Q: What does DFT-r2SCAN give for an In atom (bonded to 6 O; 2.57 Å from the defect) at interstitial H (charge +1; as a hydroxyl; nearest metals In at 2.6 Å, In at 2.6 Å, In at 2.7 Å, In at 3.1 Å and In at 3.3 Å) in In2O3 in the amorphous phase (remark: not checked against measurements; a learned potential made the glass; without the cell's charged background, about 0.2 eV higher per unit of positive charge; with the core hole its sign may differ)?
A: The initial-state In 1s binding-energy shift (relative to its element's mean in the defect-free film) is 0.04 eV and the initial-state In 1s binding-energy shift (relative to the same atom without the defect) is 0.28 eV.

Task: estimate the DFT-r2SCAN result for an In atom (bonded to 6 O; 3.82 Å from the defect) at an O vacancy (charge +2; the missing O was bonded to 1 In and 2 Ga; nearest metals Ga at 2.0 Å, Ga at 2.1 Å, In at 2.2 Å, Ga at 3.2 Å and In at 3.2 Å) in a-In-Ga-O (cation ratio In:Ga = 3:1) (remark: not checked against measurements; a learned potential made the glass; without the cell's charged background, about 0.2 eV higher per unit of positive charge; with the core hole its sign may differ).
Answer: initial-state In 1s binding-energy shift (relative to its element's mean in the defect-free film) -0.03 eV and initial-state In 1s binding-energy shift (relative to the same atom without the defect) 0.00 eV